First-principles data

* cubic In$_{2}$GaO$_{4}$ (indium gallium oxide) (Fd-3m, #227): r²SCAN modulus of elasticity in shear 50 GPa, tensile modulus 136 GPa
* monoclinic NbTeOF$_{7}$ (Cm, #8): HSE06 theoretical E$_{g}$ 5.8 eV